{"formula": "HfZnN2", "sg": "No. 156", "xc": "r²SCAN+D3(BJ)-ATM", "E_form [eV atom⁻¹]": -1.21}
{"formula": "Al8Co2Ni2W3Ru", "sg": "No. 69", "xc": "MACE-MPA-0 (machine-learned potential)", "remark": "doubtful: it relaxed to a cell whose proportions differ from the given one's by over 8%", "E_form [eV atom⁻¹]": -0.33}
{"formula": "Ir4Pd4Si3Ge", "sg": "No. 107", "xc": "r²SCAN", "E_form [eV atom⁻¹]": -0.48}
{"formula": "SnRu2Y3", "sg": "No. 123", "xc": "HSE06", "E_form [eV atom⁻¹]": -0.58}